formula; case; functional; kinetic energy of C along the surface normal at t = 51.16 fs [eV]; kinetic energy of C along the surface normal at t = 66.25 fs [eV]
bare TaC(100); recoil ejection of C from the surface, kick along the outward normal to the C atom, which has 5 C-Ta bonds to the surface and is outermost, 0.79 nm² cell at 0 K, one trajectory after a recoil of 9.255 eV; r2SCAN molecular dynamics; 0.89; 0.68